First-principles data

1. pristine Ru(0001), reaction Hf(NMe2)4 → Hf(NMe2)3* + NMe2* (Hf(NMe2)4 = tetrakis(dimethylamido)hafnium) at a full inhibitor layer of 1,3-dimethylimidazol-2-ylidene (bound by IMe → C5H7N2* + ½ H2; 3.8 per nm²), less one molecule per cell,, lateral cell area: 1.57 nm²: optB88-vdW//r²SCAN+rVV10 (remark: not checked against measurements; from a constrained structure, not a true saddle) transition-state energy referenced to the reactants at infinite separation 4.18 eV, E_a from the adsorbed state 5.40 eV, transition-state destabilization by the inhibitor (positive if raised), inhibited minus uninhibited surface at their respective best sites 6.74 eV
2. bare Cu(111), reaction [CH3O3S]* + Ru(tmm)(CO)3 → [CH3O3S]Ru(tmm)(CO)2* + CO (Ru(tmm)(CO)3 = tricarbonyl(trimethylenemethane)ruthenium) at a full inhibitor layer of methanesulfonic acid (bound by MeSO3H → CH3SO3* + ½ H2; 5.4 per nm²), 1.48 nm² cell: r²SCAN+rVV10 (remark: not checked against measurements; an unconfirmed saddle; the reference layer relaxed to a lower form) transition-state energy referenced to the reactants at infinite separation 1.48 eV, E_a from the adsorbed state 1.98 eV
3. hydroxylated m-ZrO2(-111) with 4.5 bridging OH/nm², reaction MoCl5 → MoCl4* + Cl* at a full inhibitor layer of acetylacetone (enol) (bound by Hacac + OH* → C5H7O2* + H2O; 3.0 per nm²), less one molecule per cell,, lateral cell area: 1.33 nm²: optB88-vdW//r²SCAN+rVV10 (remark: not checked against measurements; an unconfirmed saddle; the reference layer relaxed to a lower form) transition-state energy referenced to the reactants at infinite separation -1.57 eV, transition-state destabilization by the inhibitor (positive if raised), inhibited minus uninhibited surface at their respective best sites 1.15 eV
4. amorphous Si3N4 with 4.3 NH2 and 4.3 NH per nm², reaction [CHO2]* + Hf(NMe2)4 → NMe2* + [CHO2]Hf(NMe2)3 (Hf(NMe2)4 = tetrakis(dimethylamido)hafnium) at a full inhibitor layer of HCOOH (bound by HCOOH + NH2* → CHO2* + NH3; 4.3 per nm²), 1.16 nm² cell: ωB97M-V//r²SCAN+rVV10 (remark: not checked against measurements; an unconfirmed saddle; its edge-sharing tetrahedra may be unusually reactive; one patch of a glass that a learned potential made; other bonds change too; the slab has a lower form) transition-state energy referenced to the reactants at infinite separation -0.38 eV, E_a from the adsorbed state 0.73 eV
5. amorphous SiO2 with 4.1 OH per nm², reaction O-H* + Ru(EtCp)2 → O-Ru(EtCp)* + EtCpH (Ru(EtCp)2 = bis(ethylcyclopentadienyl)ruthenium) at a full inhibitor layer of trimethoxy(phenyl)silane (bound by SiPh(OMe)3 + H* → SiC8H11O2* + CH4O; 2.1 per nm²), 1.45 nm² cell: rev-vdW-DF2//r²SCAN+rVV10 (remark: not checked against measurements; one patch of a glass that a learned potential made; the slab has a lower form) transition-state energy referenced to the reactants at infinite separation 2.30 eV, E_a from the adsorbed state 2.92 eV, adsorbed-product state energy with respect to the isolated reactants 1.46 eV, overall energy change of reaction from isolated reactants to isolated products 1.94 eV
6. amorphous hydrogenated silicon carbonitride (a-SiCN:H) containing 21 at.% hydrogen (Si46N32C26H28 model), reaction Si-H + NH3 → Si-NH2 + H2 of one molecule with one Si-H bond, lowest obtained in a survey of bonds of the same type: r²SCAN+rVV10 (remark: barely checked against measurements; the glass is a bond-switching model; this glass's gap and easiest reactions may be those of defects; probably about 0.2 eV too low, to judge by coupled cluster on molecules) TS energy (relative to the isolated molecule and bare glass) 0.50 eV
7. amorphous TiO2 with 4.1 OH per nm², reaction Ru(tmm)(CO)3 → Ru(tmm)(CO)2* + CO (Ru(tmm)(CO)3 = tricarbonyl(trimethylenemethane)ruthenium) at a full inhibitor layer of bis(dimethylamino)dimethylsilane (bound by SiMe2(NMe2)2 + H* → SiC4H12N* + C2H7N; 2.0 per nm²), less one molecule per cell,, 1.46 nm² cell: optB88-vdW//r²SCAN+rVV10 (remark: not checked against measurements; one patch of a glass that a learned potential made) transition-state energy referenced to the reactants at infinite separation 0.70 eV, E_a from the adsorbed state 1.65 eV, transition-state destabilization by the inhibitor (positive if raised), inhibited minus uninhibited surface at their respective best sites -0.02 eV, adsorbed-product state energy with respect to the isolated reactants 0.47 eV, overall energy change of reaction from isolated reactants to isolated products 0.48 eV
8. Cu2O(100) with 5.6 bridging OH per nm² (a model of copper's native oxide), reaction TiCl4 → TiCl3* + Cl* (with one of the surface's OH pulled off it and onto the Ti, so that the unit has no bond to the surface), 1.43 nm² cell: optB88-vdW//r²SCAN+rVV10 (remark: r2SCAN+rVV10 missed its lab check on barriers) transition-state energy referenced to the reactants at infinite separation -1.05 eV
9. amorphous HfO2 with 6.7 OH per nm², reaction Hf(NMe2)4 → HfC8H24N4(H)* (in which the surface's O-H bond parts, with what it took from the surface in brackets; Hf(NMe2)4 = tetrakis(dimethylamido)hafnium) at a full inhibitor layer of pivalic acid (bound by tBuCOOH + OH* → C5H9O2* + H2O; 3.3 per nm²), less one molecule per cell,, 1.19 nm² cell: r²SCAN+rVV10 (remark: not checked against measurements; an unconfirmed saddle; one patch of a glass that a learned potential made) transition-state energy referenced to the reactants at infinite separation -0.32 eV, E_a from the adsorbed state 0.73 eV, transition-state destabilization by the inhibitor (positive if raised), inhibited minus uninhibited surface at their respective best sites 2.13 eV
10. pristine Co(0001), reaction [C5H7O2]* + CoCp2 → C5H5* + [C5H7O2]Co(C5H5)* (CoCp2 = bis(cyclopentadienyl)cobalt) at a full inhibitor layer of acetylacetone (enol) (bound by Hacac → C5H7O2* + ½ H2; 2.7 per nm²), lateral cell area: 1.47 nm²: optB88-vdW//r²SCAN+rVV10 (remark: not checked against measurements; a structure isn't fully relaxed; from a constrained structure, not a true saddle) transition-state energy referenced to the reactants at infinite separation 2.82 eV, E_a from the adsorbed state 3.58 eV
11. bare Pt(111), reaction [C6H15O3Si]* + Hf(NMe2)4 → NMe2* + [C6H15O3Si]Hf(NMe2)3* (Hf(NMe2)4 = tetrakis(dimethylamido)hafnium) at a full inhibitor layer of trimethoxy(propyl)silane (bound by Si(nPr)(OMe)3 → SiC6H15O3* + ½ H2; 1.8 per nm²), 1.67 nm² cell: rev-vdW-DF2//r²SCAN+rVV10 (remark: not checked against measurements; an unconfirmed saddle) transition-state energy referenced to the reactants at infinite separation 0.58 eV, E_a from the adsorbed state 1.18 eV
12. amorphous WO3 with 4.1 OH per nm² (a model of tungsten's native oxide), reaction [C2H3O2]* + HfCl4 → Cl* + [C2H3O2]HfCl3 at a full inhibitor layer of acetic acid (bound by AcOH + OH* → C2H3O2* + H2O; 3.4 per nm²), less one molecule per cell,, 1.46 nm² cell: HSE06-D3(BJ)//r²SCAN+rVV10 (remark: not checked against measurements; from a constrained structure, not a true saddle; one patch of a glass that a learned potential made) transition-state energy referenced to the reactants at infinite separation -0.08 eV
13. amorphous HfAl2O5, reaction Al-O + NH3 → Al-NH2 + H-O of one molecule with one Al-O bond, at one 1.83 Å bond picked for a low transition state and for a low product, with the attacked Al bonded to 4 O, and the leaving O to 2 Al and 1 Hf at angles of 109° and 132° to the bond: r²SCAN on r²SCAN+rVV10 geometries (remark: barely checked against measurements; a learned potential made the glass; other bonds change too; probably about 0.2 eV too low, to judge by coupled cluster on molecules; the search is unsure in glasses with a metal) TS energy (relative to the isolated molecule and bare glass) 1.56 eV
14. pristine Mo(110), reaction [C4H7O]* + Hf(NMe2)4 → NMe2* + [C4H7O]Hf(NMe2)3* (Hf(NMe2)4 = tetrakis(dimethylamido)hafnium) at a full inhibitor layer of butanal (bound by butanal → C4H7O* + ½ H2; 5.9 per nm²), lateral cell area: 1.54 nm²: rev-vdW-DF2//r²SCAN+rVV10 (remark: not checked against measurements; from a constrained structure, not a true saddle) transition-state energy referenced to the reactants at infinite separation 5.54 eV, E_a from the adsorbed state 6.06 eV
15. fluorine-doped silicate glass (SiOF) with 7 at% F (Si36F8O68 supercell), reaction Si-F + H2 → Si-H + HF of one molecule with one Si-F bond, on average for 3 bonds taken as representative: r²SCAN on r²SCAN+rVV10 geometries (remark: barely checked against measurements; the glass is a bond-switching model; probably about 0.2 eV too low, to judge by coupled cluster on molecules) TS energy (relative to the isolated molecule and bare glass) 2.66 eV, energy barrier relative to the most stable pre-reaction complex at the bond 2.69 eV
16. amorphous Al2O3 with 7.2 OH/nm², reaction MoCl5 → MoCl4* + Cl* at a full inhibitor layer of butyl(dimethylamino)dimethylsilane (bound by SiMe2(nBu)(NMe2) + H* → SiC6H15* + C2H7N; 2.7 per nm²), less one molecule per cell,, lateral cell area: 1.11 nm²: r²SCAN+rVV10 (remark: not checked against measurements; an unconfirmed saddle; one patch of a glass that a learned potential made; the reference layer relaxed to a lower form; the slab has a lower form) transition-state energy referenced to the reactants at infinite separation -0.10 eV, E_a from the adsorbed state 1.12 eV, transition-state destabilization by the inhibitor (positive if raised), inhibited minus uninhibited surface at their respective best sites 1.66 eV
17. organosilicate glass (SiCOH) with CH3/Si = 1 (Si22C22O33H66 model), reaction Si-CH3 + H2 → Si-H + CH4 of one molecule with one Si-CH3 bond, at one 1.85 Å Si–C linkage selected for a low-energy saddle point, target Si bonded to 2 O and 2 C, leaving C to 3 H and 1 Si, with Si–C–X angles of 111°, 111° and 113°: r²SCAN+rVV10 (remark: barely checked against measurements; the glass is a bond-switching model; other bonds change too; probably about 0.2 eV too low, to judge by coupled cluster on molecules) TS energy (relative to the isolated molecule and bare glass) 2.82 eV, energy barrier relative to the most stable pre-reaction complex at the bond 2.90 eV
18. pristine W(110), reaction HfCp(NMe2)3 → C11H22HfN3* + H* (by C-H scission; HfCp(NMe2)3 = (cyclopentadienyl)tris(dimethylamido)hafnium) at a full inhibitor layer of C6H6 (bound by C6H6 → C6H5* + ½ H2; 2.7 per nm²), lateral cell area: 1.48 nm²: r²SCAN+rVV10 (remark: not checked against measurements) transition-state energy referenced to the reactants at infinite separation 0.69 eV, E_a from the adsorbed state 1.60 eV, transition-state destabilization by the inhibitor (positive if raised), inhibited minus uninhibited surface at their respective best sites 3.90 eV
19. wurtzite CoO(0001) with 5.7 bridging OH per nm² (a model of cobalt's native oxide), reaction [C4H9S]* + HfCl4 → Cl* + [C4H9S]HfCl3 at a full inhibitor layer of butanethiol (bound by BuSH + OH* → C4H9S* + H2O; 5.7 per nm²), less one molecule per cell,, 1.40 nm² cell: optB88-vdW//r²SCAN+rVV10 (remark: not checked against measurements; from a constrained structure, not a true saddle; the constraint may raise the top; the products lie above the transition state; this method nearly closes the oxide's gap) transition-state energy referenced to the reactants at infinite separation 0.48 eV
20. amorphous Ta2O5 with 4.7 OH/nm², reaction Ru(tmm)(CO)3 → Ru(tmm)(CO)2* + CO (Ru(tmm)(CO)3 = tricarbonyl(trimethylenemethane)ruthenium) at a full inhibitor layer of acetylacetone (enol) (bound by Hacac + OH* → C5H7O2* + H2O; 3.1 per nm²), less one molecule per cell,, lateral cell area: 1.27 nm²: rev-vdW-DF2//r²SCAN+rVV10 (remark: not checked against measurements; an unconfirmed saddle; one patch of a glass that a learned potential made; the slab has a lower form) transition-state energy referenced to the reactants at infinite separation 0.90 eV, E_a from the adsorbed state 1.68 eV, transition-state destabilization by the inhibitor (positive if raised), inhibited minus uninhibited surface at their respective best sites 0.02 eV
21. bare TiN(100), reaction [C2HN3]H* + RuO4 → [C2HN3]ORuO2(OH)* at a full inhibitor layer of 1,2,4-triazole (bound by triazole → C2H2N3* + ½ H2; 5.6 per nm²), 1.78 nm² cell: r²SCAN+rVV10 (remark: not checked against measurements) transition-state energy referenced to the reactants at infinite separation 0.94 eV, E_a from the adsorbed state 1.47 eV, adsorbed-product state energy with respect to the isolated reactants -1.98 eV
22. amorphous SiOₓ with x = 1.75 (modelled as Si40O70), reaction Si-Si + HF → Si-F + H-Si of one molecule with one Si-Si bond, at one 2.32 Å bond picked as typical, with the attacked Si bonded to 3 O and 1 Si, and the leaving Si to 3 O and 1 Si at angles of 104°, 114° and 115° to the bond: rev-vdW-DF2 on r²SCAN+rVV10 geometries (remark: barely checked against measurements; the glass is a bond-switching model; other bonds change too; probably about 0.2 eV too low, to judge by coupled cluster on molecules) TS energy (relative to the isolated molecule and bare glass) 1.27 eV, energy barrier relative to the most stable pre-reaction complex at the bond 1.72 eV
23. organosilicate glass (SiCOH) with 25% of its bridges as Si-CH2-Si (Si32C16O48H32 model), reaction Si-O + NH3 → Si-NH2 + H-O of one molecule with one Si-O bond, a single typical 1.64 Å bond between the attacked Si (bound to 2 O, 2 C) and the leaving O (bound to 2 Si, bond angle 131°): PBE0-D3(BJ) on r²SCAN+rVV10 geometries (remark: barely checked against measurements; the glass is a bond-switching model; probably about 0.2 eV too low, to judge by coupled cluster on molecules) TS energy (relative to the isolated molecule and bare glass) 2.05 eV, energy barrier relative to the most stable pre-reaction complex at the bond 2.32 eV